Calculated properties

compound	symmetry	system	theory	remark	VBM depth below vacuum [eV]
ordered InSe0.75S0.25	P2/m, no. 10	2D form, 1-layer	r2SCAN+rVV10	doubtful	6.32
GeO6Pd2	-	substitutional arsenic on the oxygen site (next to 2 Ge and 1 Pd) in a sheet, 1 of 30 replaced	HSE06	doubtful	7.58
BiSbSe2Te	P21/m, no. 11	2D form, 1-layer	LAK	-	5.76
Ba2BrInO3	P4/nmm, no. 129	(100) face, 10.6-Å-thick slab	LDA	-	4.94
ordered Cd0.75Hg0.25S0.5Te0.5	P3m1, no. 156	(11-20) face, 10.9-Å-thick slab	PBEsol	-	5.24
Ca2N2Sr	P-3m1, no. 164	(11-20) face, 9.8-Å-thick slab	r2SCAN+rVV10	-	2.94
CaHgO2	R-3m	(11-20) surface, 3.6 Å film	r2SCAN+SOC	-	5.89
AsTe2Tl	R3m, no. 160	(11-20) face, 4.2-Å-thick slab	HSE06	-	5.25
RbCaCl3	P4/mbm	(101) surface, 8.7 Å film	LDA	-	7.29
CoF6Sn	R-3, no. 148	(10-10) face, 7.6-Å-thick slab	PBEsol	-	6.41
ScCuSe2	P3m1	(11-20) surface, 3.9 Å film	r2SCAN	-	5.38
Cl6CsHgTl	P312, no. 149	(11-20) face, 3.4-Å-thick slab	r2SCAN	-	7.59